Simulation summary

According to r2SCAN, the HfN/InAlP$_2$ (001) interface has an areal energy density of the interface of 0.91 J m-2.
At the r2SCAN level, the Zr$_2$Co/Ge (100) interface shows an areal energy density of the interface of -0.41 J m-2.
According to r2SCAN, the TaSi$_2$/Si (111) interface, with Ga segregation has an areal energy density of the interface of 1.74 J m-2.
At the r2SCAN level, the Nb$_5$Si$_3$/In$_2$AsP (001) interface shows an areal energy density of the interface of 0.58 J m-2.
According to r2SCAN, the TaV$_2$/3C-SiC (100) interface has an areal energy density of the interface of 1.67 J m-2.
According to r2SCAN, the TiSi/Si (110) interface, with In segregation has an areal energy density of the interface of 1.34 J m-2.
At the r2SCAN level, the IrGe/6H-SiC (0001) interface shows an areal energy density of the interface of 1.21 J m-2.
At the r2SCAN level, the Au/AlP (110) interface shows an areal energy density of the interface of 0.67 J m-2.
According to r2SCAN, the MgAg/InP (110) interface has an areal energy density of the interface of 0.24 J m-2.
According to r2SCAN, the Lu$_3$Si$_5$/AlP (110) interface has an areal energy density of the interface of 0.40 J m-2.
According to r2SCAN, the HfNi$_2$Si$_2$/diamond (100) interface has an areal energy density of the interface of 3.87 J m-2.
According to r2SCAN, YPd3 on GaN(0001) has an areal energy density of the interface of 1.15 J m-2.
At the r2SCAN level, the V$_3$Si/3C-SiC (100) interface shows an areal energy density of the interface of 2.04 J m-2.
According to r2SCAN, CaAl2 on BeTe(001) has an areal energy density of the interface of -0.40 J m-2.
At the r2SCAN level, the CoSi$_2$/Si (111) interface, with Ir segregation shows an areal energy density of the interface of -0.06 J m-2.
At the r2SCAN level, the HfC/6H-SiC (000$\bar{1}$) interface shows an areal energy density of the interface of 1.66 J m-2.
According to r2SCAN, the ZrMo$_2$/Ge (111) interface has an areal energy density of the interface of 0.04 J m-2.
According to r2SCAN, the CaSn$_3$/SiGe (100) interface has an areal energy density of the interface of 0.29 J m-2.
According to r2SCAN, the Ni$_3$Sb/SiGe (110) interface has an areal energy density of the interface of 0.10 J m-2.
According to r2SCAN, YPt3 on BeTe(001) has an areal energy density of the interface of -0.01 J m-2.
According to r2SCAN, the PdPb$_2$/6H-SiC (000$\bar{1}$) interface has an areal energy density of the interface of 1.58 J m-2.
At the r2SCAN level, the YAs/ZnTe (110) interface shows an areal energy density of the interface of 0.26 J m-2.
According to r2SCAN, the IrSn/AlN (000$\bar{1}$) interface has an areal energy density of the interface of 2.10 J m-2.
According to r2SCAN, the La$_3$Sn$_7$/CdS (10$\bar{1}$0) interface has an areal energy density of the interface of -0.81 J m-2.
According to r2SCAN, HfRh3 on BAs(001) has an areal energy density of the interface of 0.71 J m-2.
According to r2SCAN, the TiSi$_2$/Si (111) interface, with Ge segregation has an areal energy density of the interface of 1.33 J m-2.
At the r2SCAN level, the Ti$_3$Pt/InGaAs$_2$ (001) interface shows an areal energy density of the interface of -0.06 J m-2.
According to r2SCAN, the α-FeSi$_2$/c-BN (110) interface has an areal energy density of the interface of 4.34 J m-2.
At the r2SCAN level, the TaSi$_2$/CdZnTe$_2$ (001) interface shows an areal energy density of the interface of 1.55 J m-2.
According to r2SCAN, the LaSi$_2$/BeTe (001) interface has an areal energy density of the interface of -0.32 J m-2.
According to r2SCAN, Mo2N on AlGaAs2(001) has an areal energy density of the interface of 1.02 J m-2.
At the r2SCAN level, the YGa/ZnO (0001) interface shows an areal energy density of the interface of -4.06 J m-2.